Calculated properties

amorphous In-Ga-Zn oxide (In:Ga:Zn = 1:3:2), O atom (neighbours Ga at 1.81 Å (which has 4 O), In at 2.11 Å (5 O), In at 2.34 Å (5 O); 2.06 Å from the defect) at an O vacancy (charge +2; the missing O was bonded to 1 In, 1 Ga and 1 Zn; nearest metals Zn at 1.7 Å, Ga at 2.0 Å, In at 2.3 Å, Ga at 2.6 Å and Ga at 2.8 Å) by HSE06 on r2SCAN geometries (remark: such values missed their lab check; a learned potential made the glass) → ¹⁷O quadrupolar coupling constant C_Q 6.62 MHz, EFG tensor asymmetry 0.41
amorphous InGaZnO₄ quenched at 270 K/ps, O atom (bonded to 2 In and 2 Zn; 3.84 Å from the defect) at interstitial H (charge -1; as a hydroxyl; nearest metals Zn at 2.4 Å, Zn at 2.5 Å, Ga at 2.5 Å, Zn at 2.9 Å and Zn at 3.1 Å) by LAK on r2SCAN geometries (remark: such values missed their lab check; a learned potential made the glass; metals trap two of the electrons, and in HSE06 such forms are almost never as stable as charge +1) → ¹⁷O quadrupolar coupling constant C_Q -3.37 MHz